DFT results

With HSE06 on r²SCAN geometries, we obtain for an O atom (neighbours Ga at 1.93 Å (which has 4 O), In at 2.08 Å (5 O), In at 2.22 Å (6 O), In at 2.32 Å (6 O); 2.05 Å from the defect) at an O vacancy (charge +2; the missing O was bonded to 4 In; nearest metals In at 2.1 Å, In at 2.2 Å, In at 2.5 Å, In at 2.7 Å and Ga at 3.7 Å) in amorphous In-Ga oxide (In:Ga = 1:1) (remark: such values missed their lab check; a learned potential made the glass; the sign means little, as η is near 1) a C_Q(¹⁷O) of 2.98 MHz and a quadrupole asymmetry parameter η of 0.86.